DFT results

As3 Bi1 Sb4 Se6 Te6 (Pm) by PET-OMat-S (machine-learned potential) (remark: doubtful: it includes the strain energy of another functional's geometry) -> formation energy -0.1 eV per atom